DFT results

According to r2SCAN meta-GGA, CaLa2Ga3 in P4/mmm has a Fermi-level DOS projected onto Ca 3d orbitals (per eV per Ca atom) of 0.49, a Fermi-level DOS projected onto La 5d orbitals (per eV per La atom) of 1.16, a Fermi-level DOS projected onto La 4f orbitals (per eV per La atom) of 0.11, a Fermi-level DOS projected onto Ga 4s orbitals (per eV per Ga atom) of 0.038 and a Fermi-level DOS projected onto Ga 4p orbitals (per eV per Ga atom) of 0.46.
According to r2SCAN meta-GGA, Sr2Fe2Ge2C in #12 has a K_0 of 48 GPa.
At the r2SCAN meta-GGA level, RbCuO in I4/mmm shows a mean Bader charge on rubidium atoms of 0.81 e, a mean Bader charge on copper atoms of 0.42 e and a mean Bader charge on oxygen atoms of -1.23 e.
At the r2SCAN+U level, MgNiFe4O8 (magnesium nickel iron oxide) in #160 shows a mean Bader charge on magnesium atoms of 1.75 e, a mean Bader charge on nickel atoms of 1.31 e, a mean Bader charge on iron atoms of 1.90 e and a mean Bader charge on oxygen atoms of -1.33 e.
At the r2SCAN meta-GGA level, WPd2 in Immm shows a Pd–Pd nearest-neighbor distance of 2.71 Å and a W–Pd nearest-neighbor distance of 2.75 Å.
According to r2SCAN meta-GGA, ScNb5C6 (scandium niobium carbide) in #12 has an unscreened Drude plasma frequency ħω_p of 5.25 eV, a minimum principal-axis bare plasma energy ħω_p,min of 4.85 eV, a ħω of the lowest plasmon of 18.09 eV, a solar energy absorption of an opaque layer of 45 %, a visible transmittance T_vis at a film thickness of 10 nm of 46 % and a hyperbolic bandwidth of 0.00 eV.
At the r2SCAN meta-GGA level, AgRhF7 (silver rhodium fluoride) in #62 shows a Rh–F nearest-neighbor distance of 1.81 Å and an Ag–F nearest-neighbor distance of 2.02 Å.
According to r2SCAN meta-GGA, YRh3O6 in Cmmm has a Rh–O nearest-neighbor distance of 1.95 Å and an Y–O nearest-neighbor distance of 2.25 Å.
According to r2SCAN meta-GGA, the Ba-Pd-Ga compound BaPd5Ga2 in #71 has an E_form of -0.65 eV atom⁻¹.
According to r2SCAN+rVV10, the Ca-Mn-Bi compound CaMn2Bi2 in #164 has an electron mass m* in the basal (ab) plane of 0.75 m_e and an electron effective mass along c of 2.1 m_e.
According to r2SCAN+rVV10, La6Bi2Sb3Te in #12 has a Te 5s-band center vs. E_F (occupied states) of -11.89 eV, a Te 5p orbital occupancy per atom of 4.5 and a Te 5p-band center vs. E_F (occupied states) of -3.64 eV.
According to r2SCAN meta-GGA, the Ba-Zn-Ga compound Ba3Zn2Ga3 in #12 has a ⟨V_Bader⟩(Ba) of 30.9 Å3, a ⟨V_Bader⟩(Zn) of 22.2 Å3 and a ⟨V_Bader⟩(Ga) of 34.1 Å3.
According to r2SCAN+rVV10, YZnInSe3 in Cmcm has a principal EFG component V_zz at the Y site of 3.05 ×10²¹ V/m², a η of the EFG at Y of 0.06, a principal EFG component V_zz at the Zn site of -3.13 ×10²¹ V/m², a η of the EFG at Zn of 0.30, a magnitude of C_Q(Zn) of 9.23 MHz and a highest Zn NQR frequency of 2.72 MHz.
At the r2SCAN meta-GGA level, Ba4Al3TiO4(PO4)4F4 in #2 shows a principal EFG component V_zz at the Ti site of -8.93 ×10²¹ V/m², a η of the EFG at Ti of 0.27, a magnitude of C_Q(Ti) of 53.4 MHz and a highest Ti NQR frequency of 11.4 MHz.
According to r2SCAN meta-GGA, Sc3Mg3CuGe2 in P-62m has a volume-normalized absorption cross section of a small nanosphere in water (400–700 nm) of 15 μm²/μm³ and a volume-normalized absorption cross section of a small nanosphere in water (700–1350 nm) of 4.4 μm²/μm³.
According to r2SCAN+rVV10, SbAsO4 in #11 has a C11 of 56.5 GPa, a C12 of 20.3 GPa, a C13 of 14.2 GPa, a C22 of 190 GPa, a C23 of 9.6 GPa and a C33 of 56.7 GPa.